single W adatom on the Cu_0.75Sb_0.25 top layer of Cu(111) by r2SCAN+rVV10 (remark: not checked against measurements; the adatom is metastable, as it's lower once it enters or rearranges the surface; functionals disagree on its spin; the added element's arrangement is assumed) => hopping diffusion barrier in the easiest direction 0.412 eV, barrier for exchange with a surface atom 0.730 eV
In adatom on Pt(100) by r2SCAN+rVV10 (remark: this method missed its lab check on barriers) => hopping diffusion barrier in the easiest direction 0.689 eV, barrier for exchange with a surface atom 0.656 eV